DFT results

[r2SCAN] CaPdSn (space group P4/nmm): calculated density = 5.998 g/cc, average nearest-neighbor distance = 2.857 angstrom, lattice constant a = 4.622 angstrom, c = 6.874 angstrom, average distance from the Pd site to its 4 nearest neighbors = 2.716 angstrom
[HSE06] Lu4O4HF3 (space group Pm): calculated density = 9.166 g/cc, average nearest-neighbor distance = 2.253 angstrom, lattice constant a = 6.451 angstrom, b lattice parameter = 3.721 angstrom, c = 6.563 angstrom, β (conventional cell) = 109.1 deg
[r2SCAN] magnesium niobium oxide (Mg4NbO5) (space group I4/m): calculated density = 4.549 g/cc, average nearest-neighbor distance = 2.076 angstrom, lattice constant a = 6.845 angstrom, c = 4.209 angstrom, average distance from the Nb site to its 6 nearest neighbors = 2.229 angstrom
[r2SCAN] As4Ca2CsRb3Sr2 (space group Fmm2): calculated density = 3.451 g/cc, average nearest-neighbor distance = 3.200 angstrom, lattice constant a = 10.62 angstrom, b lattice parameter = 10.62 angstrom, c = 16.12 angstrom, mean nearest-neighbour (NN) separation for rubidium = 3.511 angstrom
[PBEsol] barium sulfide (Ba2S3) (space group P-1): calculated density = 4.290 g/cc, average nearest-neighbor distance = 2.707 angstrom, lattice constant a = 4.849 angstrom, b lattice parameter = 4.875 angstrom, c = 6.359 angstrom, mean nearest-neighbour (NN) separation for sulfur = 2.466 angstrom [experiment: Ba2S3 (I41md): density 4.13 g/cm³ (single crystal, X-ray density, X-ray diffraction)]
[r2SCAN] lanthanum silver nitride (La3AgN3) (space group P4/mmm): calculated density = 7.226 g/cc, average nearest-neighbor distance = 2.353 angstrom, lattice constant a = 3.763 angstrom, c = 9.195 angstrom, average distance from the Ag site to its 2 nearest neighbors = 2.119 angstrom
[HSE06] rubidium lithium yttrium fluoride (Rb2LiYF6) (space group Fm-3m): calculated density = 3.978 g/cc, average nearest-neighbor distance = 2.318 angstrom, lattice constant a = 8.599 angstrom, average distance from the F site to its 2 nearest neighbors = 2.150 angstrom
[r2SCAN] Ag4Ta2AsPO12 (space group P1): calculated density = 6.459 g/cc, average nearest-neighbor distance = 1.806 angstrom, lattice constant a = 6.448 angstrom, b lattice parameter = 6.580 angstrom, c = 7.313 angstrom, mean interatomic distance between phosphorus and its 4 nearest neighbouring atoms = 1.542 angstrom
[r2SCAN] beryllium silver lead selenide (BeAg2PbSe4) (space group I-4): calculated density = 6.144 g/cc, average nearest-neighbor distance = 2.397 angstrom, lattice constant a = 6.000 angstrom, c = 11.23 angstrom, average distance from the Pb site to its 4 nearest neighbors = 2.687 angstrom
[r2SCAN] Nb10CrRe (space group I4/mmm): calculated density = 9.412 g/cc, average nearest-neighbor distance = 2.789 angstrom, lattice constant a = 4.569 angstrom, c = 19.73 angstrom, average distance from the Cr site to its 8 nearest neighbors = 2.753 angstrom
[r2SCAN] barium magnesium sulfide (BaMg3S4) (space group P63/mmc): calculated density = 3.389 g/cc, average nearest-neighbor distance = 2.700 angstrom, lattice constant a = 3.853 angstrom, c = 25.80 angstrom, mean first-shell distance ⟨R⟩ for the S site = 2.657 angstrom
[PBEsol] ScInCu2O4 (space group P-3m1), 1 + 1 superlattice: calculated density = 5.546 g/cc, average nearest-neighbor distance = 1.900 angstrom, lattice constant a = 3.256 angstrom, c = 11.44 angstrom, mean interatomic distance between scandium and its 6 nearest neighbouring atoms = 2.125 angstrom, mean interatomic distance between indium and its 6 nearest neighbouring atoms = 2.173 angstrom
[r2SCAN] Ag-Ni-Au-Sn compound AgNiAu3Sn (space group R3m): calculated density = 13.39 g/cc, average nearest-neighbor distance = 2.740 angstrom, lattice constant a = 5.478 angstrom, c = 12.54 angstrom, mean interatomic distance between nickel and its 6 nearest neighbouring atoms = 2.621 angstrom, mean interatomic distance between gold and its 6 nearest neighbouring atoms = 2.700 angstrom
[r2SCAN] Rb2AgF3 (space group Immm): calculated density = 4.790 g/cc, average nearest-neighbor distance = 2.572 angstrom, lattice constant a = 3.789 angstrom, b lattice parameter = 5.470 angstrom, c = 11.23 angstrom, average distance from the Rb site to its 6 nearest neighbors = 2.765 angstrom
[PBEsol] cobalt cyanamide (CoCN2) (space group P63/mmc): calculated density = 4.803 g/cc, average nearest-neighbor distance = 1.429 angstrom, lattice constant a = 2.937 angstrom, c = 9.158 angstrom, average distance from the Co site to its 6 nearest neighbors = 1.994 angstrom
[r2SCAN] potassium strontium rhodium hydride (KSrRhH6) (space group F-43m), +2% biaxial strain in the (110) plane: calculated density = 3.298 g/cc, average nearest-neighbor distance = 1.897 angstrom, smallest first-neighbour distance of potassium = 2.720 angstrom, longest K bond length in the first coordination shell = 2.802 angstrom, out-of-plane strain ε_⊥ for the (110) orientation = -1.300 %